First-principles data

When sub-stoichiometric tetragonal Hf0.5Zr0.5O2 (P42/nmc) with 3.12% uncompensated vacancies on O sites (clamped to the polar phase's (111) plane at 0% biaxial strain, in its own lowest orientation, one quasi-random Hf16Zr16O62 cell) is calculated with DFT (PBEsol) (remark: the same calculation in r2SCAN+rVV10 missed its lab check), the energy relative to the polar Pca21 film is 43.5 meV per formula unit.
We ran transition-state theory on HSE06-D3(BJ)//r2SCAN+rVV10 with a ωB97M-V cluster correction on the reaction Si-H* + InCp → Si-In* + CpH (ligand exchange on a hydrogen-ended surface) on Si(100)-(2×1), with one H on each dimer atom (1.18 nm² cell) (remark: not checked against measurements) and found that its log10 of the rate constant of crossing the barrier in s⁻¹ (from the adsorbed state, 300 °C) is 0.0 and its log10 of the rate constant of crossing the barrier in s⁻¹ (from the adsorbed state, 400 °C) is 1.9.
We ran DFT (r2SCAN) on the Vac_Ga-B_Ga associate in gallium mononitride (charge -3, C1 symmetry, further mode above the host's phonon bands: the 2nd highest of 2 calculated, largest on an N with 3 Ga as neighbours) (remark: the defect has a further local mode, which wasn't calculated; further local modes may be missing) and found that its harmonic wavenumber is 792 cm-1.
We ran r2SCAN-D4/SMD//B3LYP-D4 on the aqueous Sn(OH)2F-OSn(OH)3 + H3PO4 reaction (Sn–O cleavage, SnO2 cluster model) (3 further explicit waters, etchant at 1 mol/L, a path on which the metal first binds the new group) (remark: this method missed its lab check; no saddle was found, so a constrained structure stands in for it; includes the metal's uptake of water; the metal may hold too few waters; forms with a further bridge, which can be much lower, were left out) and found that its Gibbs energy of the second transition state relative to the separated reactants (Sn-O breaks and H transfer, 25 °C) is -87.6 kJ/mol.